DFT results

[LDA] Hg₃Cd₅Te₈ (Pm), Pm order with 54% unlike pairs: volume = 33 Å³ per atom
[SevenNet-0 (machine-learned potential)] AlCu₃ (Pmmn): volume = 12 Å³ per atom
[r2SCAN] InCuGa2O4 (P-6m2), +3.38% shear strain between [0001] and [11-20] (remark: doubtful: the gap is so narrow that the bands may be crossed or inverted): theoretical smallest direct gap = 0.118 eV
[PBE] SnTi₂Ba₃O₉ (P4/mmm), +1.6% biaxial strain in the (100) plane: theoretical band gap = 1.7 eV
[PBE] CdFeCo₂ (P4/mmm): net magnetic moment = 1.3 μB per atom
[WC] Bi2RuAlO6 (C2/m): net magnetic moment = 0.1 μB per atom
[PET-MAD-S 1.6 (machine-learned potential)] Zn₂SSe (P3m1), -1.5% biaxial strain in the (0001) plane: energy relative to the unstrained cell = 4.114 meV/atom, mean in-plane stress, positive in tension = -2.113 GPa
[PBEsol] Ni2PAs (C2/m), at 2 GPa: longest distance from Ni to its first shell of neighbours = 2.588 Å, change in volume = -1.157 %
[PET-MAD-S 1.6 (machine-learned potential)] C, isolated sheet, +2.25% uniaxial strain in its plane, at right angles to a shortest lattice vector, other dimensions held: energy relative to the unstrained cell = 11.83 meV/atom, uniaxial stress, positive in tension = 6.383 N/m
[Stillinger-Weber (force field)] HgCdS₂ (R3m): volume = 25 Å³ per atom
[BLYP] GaAlN2 (P3m1), +1% biaxial strain in the (0001) plane: energy relative to the unstrained cell = 2.834 meV/atom, mean in-plane stress, positive in tension = 4.006 GPa
[PBE] W2IrCo2B5 (Imm2): largest spin moment on one atom = 0.510 μB
[HSE06@PBE] SnHfO₄ (P4/mmm): theoretical smallest direct gap = 2.252 eV
[SevenNet-l3i5+D3(BJ) (machine-learned potential)] GaInS₂ (P6̄m2), +3% uniaxial strain along [0001]: energy relative to the unstrained cell = 2.532 meV/atom, uniaxial stress, positive in tension = 0.982 GPa
[PBE] NbTaY₆O₁₄ (C2/m), -1.5% biaxial strain in the (010) plane: longest distance from Y to its first shell of neighbours = 2.648 Å, strain normal to the (010) plane = 1.317 %
[PET-OMat-S (machine-learned potential)] WSiC₂ (P3m1): lowest optical phonon at the zone centre (negative if imaginary) = 43.84 cm⁻¹